Computed values

V_O–2H complex near the interface of a-Al2O3 on a-InGaZnO4, 1.5 Å into the a-InGaZnO4 from interface 1 by r2SCAN (remark: one site in one model; shallow levels aren't counted; the passivant doesn't stay bonded at the defect; includes a wider rearrangement of the stack) → stable charge across the gap of amorphous InGaZnO4 4 e
O vacancy with added F near the amorphous SiO2/amorphous InGaZnO4 interface (model 2), 1.7 Å into the a-SiO2 from interface 1 by r2SCAN (remark: one site in one model; shallow levels aren't counted; a nearby site is lower; a lower state of another sort isn't counted) → stable charge across the gap of amorphous InGaZnO4 1 e
H_i near the a-HfO2/a-InGaZnO4 interface, 1.0 Å from interface 2 in a-InGaZnO4, bonded to 1 O for q = +1 and to 1 Hf + 2 Zn for q = -1 by TASK (remark: one site in one model; shallow levels aren't counted) → stable charge across the gap of amorphous InGaZnO4 1 e